second transition state of the wet acid etch step breaking the Si-N bond of the silicon nitride cluster SiF3-NHSiH3 with H3O⁺ in water, no further explicit waters, etchant at 1 mol/L, associative path; at this point: Si-N breaks and H transfer
functional: ωB97M-V/SMD//B3LYP-D4
Si(central)–N(leaving) Wiberg index: 0.09
intrinsic atomic orbital partial charge on the central silicon atom: 2.18 e
IAO-derived partial atomic charge on the N being displaced: -1.02 e

first Si-N cleavage intermediate (silicon nitride cluster model Si(NHSiH3)(NH2)2-NHSiH3, etching species H2PO4⁻, aqueous), 3 further explicit waters, etchant at 1 mol/L, associative path; at this point: adduct
functional: ωB97M-V/SMD//B3LYP-D4
Si(central)–N(leaving) Wiberg index: 0.72
intrinsic atomic orbital partial charge on the central silicon atom: 1.71 e
IAO-derived partial atomic charge on the N being displaced: -1.16 e
WBI(Si–O, new bond): 0.51

second transition state in the aqueous cleavage of the Si-N bond of Si(OSi(OH)3)(OH)2-NHSiH3 (a cluster model of nitride with silica on it) by OH⁻ with N(CH3)4⁺, 3 further explicit waters, etchant at 1 mol/L, its parts already together, associative path; at this point: H transfer
functional: ωB97M-V/SMD//B3LYP-D4
Si(central)–N(leaving) Wiberg index: 0.50
intrinsic atomic orbital partial charge on the central silicon atom: 1.83 e
IAO-derived partial atomic charge on the N being displaced: -1.08 e

fourth transition state in the aqueous cleavage of the Si-N bond of Si(OH)2F-NHSiH3 (a cluster model of silicon nitride) by OH⁻ with N(CH3)4⁺, 3 further explicit waters, etchant at 1 mol/L, its parts already together, associative path; at this point: Si-N breaks
functional: ωB97M-V/SMD//B3LYP-D4
Si(central)–N(leaving) Wiberg index: 0.22
intrinsic atomic orbital partial charge on the central silicon atom: 1.87 e
IAO-derived partial atomic charge on the N being displaced: -0.96 e

the first intermediate in the aqueous cleavage of the Si-N bond of Si(SiH3)2(NH2)-NHSiH3 (a cluster model of silicon-rich nitride) by HF2⁻, 3 further explicit waters, etchant at 1 mol/L, associative path; at this point: adduct
functional: ωB97M-V/SMD//B3LYP-D4
Si(central)–N(leaving) Wiberg index: 0.77
intrinsic atomic orbital partial charge on the central silicon atom: 1.01 e
IAO-derived partial atomic charge on the N being displaced: -1.15 e
WBI(Si–F, new bond): 0.42

intermediate species in Si–N bond rupture via H3PO4 attack on Si(OH)3-N(CH3)SiH3 (a molecular model of SiCN) in aqueous medium, 3 further explicit waters, etchant at 1 mol/L, associative path; at this point: adduct
functional: ωB97M-V/SMD//B3LYP-D4
Si(central)–N(leaving) Wiberg index: 0.38
intrinsic atomic orbital partial charge on the central silicon atom: 1.85 e
IAO-derived partial atomic charge on the N being displaced: -0.79 e

third transition state for Si–N bond cleavage by aqueous H3PO4 in the silicon nitride cluster model SiF3-N(SiH3)2, 4 further explicit waters, etchant at 1 mol/L, associative path; at this point: Si-N breaks
functional: ωB97M-V/SMD//B3LYP-D4
Si(central)–N(leaving) Wiberg index: 0.21
intrinsic atomic orbital partial charge on the central silicon atom: 2.07 e
IAO-derived partial atomic charge on the N being displaced: -1.14 e

third intermediate (INT3) in the aqueous hydrolysis of the Si-N bond of SiF3-NHSi(CH3)3, a cluster model of SiCN, 3 further explicit waters, in pure water, associative path; at this point: adduct
functional: ωB97M-V/SMD//B3LYP-D4
Si(central)–N(leaving) Wiberg index: 0.46
intrinsic atomic orbital partial charge on the central silicon atom: 2.00 e
IAO-derived partial atomic charge on the N being displaced: -0.93 e
WBI(Si–O, new bond): 0.74